First-principles data

Formula & System & Method & Remark & Electric field across the film thickness (negative when opposing the polarisation) [MV/cm] \\
\hline
shorted metal-ferroelectric-metal structure of Pca2_1 HfO$_2$(001) with Ti-terminated TiN(111) as top and bottom electrodes & 10 cation layers, rock-salt TiN strained to match the film, abrupt interfaces, single domain, polarization referenced to cubic fluorite & PBEsol on r²SCAN+rVV10 geometries & not checked against measurements & 0.4 \\
orthorhombic (Pca2_1) HfO$_2$(001) ferroelectric capacitor with W(110) electrodes at zero bias & 8 cation monolayers, bcc tungsten epitaxially strained to the film, atomically sharp interfaces, single domain, P measured from cubic fluorite & LDA on r²SCAN+rVV10 geometries & not checked against measurements & 2.5 \\
orthorhombic (Pca2_1) ZrO$_2$(001) ferroelectric capacitor with Mo(110) electrodes at zero bias & 8 cation planes thick, bcc Mo strained to fit the film, abrupt single-domain model, polarization counted from cubic fluorite, with 1/2 H added for each outermost cation at its top interface, polarized away from the top interface & PBEsol on r²SCAN+rVV10 geometries & not checked against measurements & -0.8 \\
orthorhombic (Pca2_1) Hf$_{0.5}$Zr$_{0.5}$O$_2$(001) ferroelectric capacitor with Mo(110) electrodes at zero bias & bcc molybdenum constrained to the film's in-plane cell, ordered alloy 8 cationic layers thick held at -1% biaxial strain, one domain, sharp interfaces, polarization defined against the cubic fluorite parent & PBEsol on r²SCAN+rVV10 geometries & not checked against measurements & 1.0 \\
a shorted capacitor of polar (Pca21) Hf0.5Zr0.5O2 (001) between RuAl(110) electrodes & 10 cation planes thick, ordered alloy, CsCl-type RuAl strained to fit the film, abrupt single-domain model, polarization counted from cubic fluorite & TASK on r²SCAN+rVV10 geometries & not checked against measurements & 0.2 \\
a shorted capacitor of polar (Pca21) Hf0.5Zr0.5O2 (001) between B-ended TiB2(0001) electrodes & 8 cation planes thick, ordered alloy, AlB2-type TiB2 strained to fit the film, abrupt single-domain model, polarization counted from cubic fluorite & r²SCAN+rVV10 & not checked against measurements & 5.8 \\
short-circuited Mo(110)/wurtzite Al$_{0.67}$Sc$_{0.33}$N(0001)/Mo(110) capacitor & 8 cation planes thick, ordered alloy with zigzag chains of the rarer cation, at -2% biaxial strain, bcc Mo strained to fit the film, abrupt single-domain model & PBEsol on r²SCAN+rVV10 geometries & not checked against measurements; the electrode is strained by up to 6.3% & 3.4 \\
short-circuited Pt/o-Hf$_{0.5}$Zr$_{0.5}$O$_2$/Pt heterostructure (polar Pca2_1 phase, all layers (111)-oriented) & t$_{FE}$ = 10 cation layers, ordered alloy, Pt (FCC) strained to match the FE, single domain, abrupt metal/FE interfaces, P = 0 for cubic fluorite & r²SCAN+rVV10 & not checked against measurements; an electrode reconstructed & -0.1 \\
short-circuited Pt(111)/wurtzite AlN(0001)/Pt(111) capacitor & 8 cation planes thick, fcc Pt strained to fit the film, abrupt single-domain model, with 1/3 N added for each outermost cation at its top interface, polarized toward the top interface & LDA on r²SCAN+rVV10 geometries & not checked against measurements; an electrode reconstructed & -2.6 \\
orthorhombic (Pca2_1) Hf$_{0.5}$Zr$_{0.5}$O$_2$(001) ferroelectric capacitor with V(111) electrodes at zero bias & MFM stack with abrupt interfaces, single-domain ordered-alloy FE of 8 cation layers, BCC vanadium strained to the FE lattice, P counted from nonpolar cubic fluorite & LDA on r²SCAN+rVV10 geometries & not checked against measurements; an electrode reconstructed & 1.1 \\
TaC/Zn$_{0.67}$Mg$_{0.33}$O/TaC stack in short circuit ((0001)-oriented wurtzite film, C-terminated (111) electrodes) & thickness = 8 cation planes, lower-concentration cation in ordered zigzag chains, misfit strain applied to the rock-salt TaC electrodes, abrupt interfaces and a single domain assumed & LDA on r²SCAN+rVV10 geometries & not checked against measurements; a band edge is near the Fermi level in r2SCAN+rVV10, so carriers may spill into the film & 9.2 \\
TiN/Al$_{0.67}$Sc$_{0.33}$N/TiN stack in short circuit ((0001)-oriented wurtzite film, Ti-terminated (111) electrodes) & 8 cation planes thick, ordered alloy with zigzag chains of the rarer cation, rock-salt TiN strained to fit the film, abrupt single-domain model, with Hf in place of all the outermost cations at its top interface, polarized away from the top interface & TASK on r²SCAN+rVV10 geometries & not checked against measurements; the electrode is strained by up to 5.6% & 6.0 \\